Calculated properties

r²SCAN molecular dynamics run on Si(111), with one H on each top Si atom, then modified (H replaced by Cl: 2.6 per nm²), recoil ejection of SiCl from the surface, kick along the outward normal to the group SiCl as a whole, which has 3 Si-Si bonds to the surface and whose Si lies 2.08 Å below the highest atom, 1.15 nm² cell at 0 K (remark: not checked against measurements) finished: outward E_kin of SiCl after escape (estimate for 9.603 eV recoil) = 0.61 eV